Computed values

HSEsol run on Cd3N2 (space group C2/m, #12) finished: DOS within ~0.4 eV of E_F = 0.044 states/eV per atom
DFT (PBEsol) run on AuAg2Pt3Ca3Sr3 (space group C2, #5), +2.4% equibiaxial strain in (100), other strain components zero finished: DOS within ~0.4 eV of E_F = 0.412 states/eV per atom, elastic strain energy = 10.58 meV/atom, mean in-plane stress (negative in compression) = 2.598 GPa
DFT-LDA run on Na2ZnO2 (space group I4/mmm) finished: lowest Γ-point phonon frequency excluding acoustic modes (imaginary reported as negative) = 112.0 cm⁻¹
MACE-MPA-0 (machine-learned potential) run on Mo2WZr (space group Fm-3m, #225) finished: bulk modulus B_0 = 263 GPa
TM run on InAuPd4 (space group C2/m, #12) finished: formation energy per atom = -0.35 eV atom⁻¹
r2SCAN meta-GGA run on antiperovskite CuMn3N (space group Pm-3m, #221) (remark: not the ground state) finished: lowest Γ-point phonon frequency excluding acoustic modes (imaginary reported as negative) = 146.4 cm⁻¹
SG4 run on BiLaCs2Te4 (space group P2/m, #10) finished: reciprocal of the direction-averaged inverse hole effective mass = 0.561 mₑ
DFT (PBEsol) run on Ga6InAs4Sb3 (space group Cm, #8) (remark: without LO-TO splitting) finished: top zone-centre optical mode = 253 cm⁻¹
MACE-MPA-0 (machine-learned potential) run on Ir4NbTa3La2 (space group C222, #21) finished: average volume per atom = 21.6 Å3/atom
HSE03 run on Ag3Zn3Au2La4 (space group Fmm2, #42) finished: theoretical E_g = 0.00 eV
DFT-LDA run on AlZrC2 (space group P4/mmm, #123) finished: lowest Γ-point phonon frequency excluding acoustic modes (imaginary reported as negative) = 77.90 cm⁻¹
PET-MAD-S 1.6 (machine-learned potential) run on Ag2MgSrBa2 (space group I4/mmm, #139) finished: bulk modulus B_0 = 26 GPa